Simulation summary

| compound | case | functional | remark | optical effective mass of the conduction electrons [m0] | unscreened Drude plasma energy [eV] |
|---|---|---|---|---|---|
| GaSb (F-43m) with Se on 6.25% of the Sb sites (1.1×10²¹ cm⁻³) | periodic array of neutral dopants, at the undoped r2SCAN+rVV10 lattice, no spin-orbit coupling | HSE06 on r2SCAN geometries | this method missed its lab check; the mass is rough, as the band is strongly mixed; the sampled k-points may miss some valleys | 0.217 | 2.64 |
| S-doped InSb (F-43m, 2.3×10²⁰ cm⁻³, 1.56% of Sb sites substituted) | periodic doping, neutral charge state, lattice vectors held at pristine r2SCAN+rVV10 values, SOC off | TASK on r2SCAN geometries | the same calculation in HSE06 missed its lab check; the sampled k-points may miss some valleys | 0.182 | 1.31 |